Calculated properties

r2SCAN gives orthorhombic Cs2P2S6 (Immm) an average volume per atom of 31.6 Å3/atom.

r2SCAN predicts that hexagonal CaNi2Zn3 (P6/mmm) has an average volume per atom of 15.4 Å3/atom.

r2SCAN gives tetragonal MgSiB2 (P4_2/mmc) an average volume per atom of 11.9 Å3/atom.

r2SCAN+rVV10 predicts that rhombohedral In2SeS2 (R-3m) has an average volume per atom of 23.3 Å3/atom.

r2SCAN gives tetragonal PtAlSi (P4_2/mmc) an average volume per atom of 16.2 Å3/atom.

r2SCAN gives GeSiS3 (P21/c) an average volume per atom of 25.5 Å3/atom.

r2SCAN predicts that Rh5Cu (P4/mmm) has an average volume per atom of 13.4 Å3/atom.

rev-vdW-DF2 predicts that tetragonal CsZr3Te2 (P4/mmm) has an average volume per atom of 27.8 Å3/atom.

r2SCAN gives tetragonal Zr2ZnGa5 (I4/mmm) an average volume per atom of 16.7 Å3/atom.

r2SCAN gives tetragonal TiGe2O4 (P4_2/mbc) an average volume per atom of 13.8 Å3/atom.

r2SCAN predicts that tetragonal Lu2Nb3N (P4/nmm) has an average volume per atom of 18.0 Å3/atom.

PBEsol gives hexagonal PtAg (P-6m2) an average volume per atom of 15.7 Å3/atom.

HSE06 predicts that orthorhombic ordered In0.5Al0.5O (Pna2_1) has an average volume per atom of 14.8 Å3/atom.

r2SCAN+rVV10 predicts that monoclinic In3BiSe (P2_1/m) has an average volume per atom of 30.0 Å3/atom.

r2SCAN+rVV10 gives hexagonal NaGeSi2As3 (P6_3/m) an average volume per atom of 27.7 Å3/atom.

r2SCAN gives Cd2TiGeO6 (P21/c) an average volume per atom of 10.6 Å3/atom.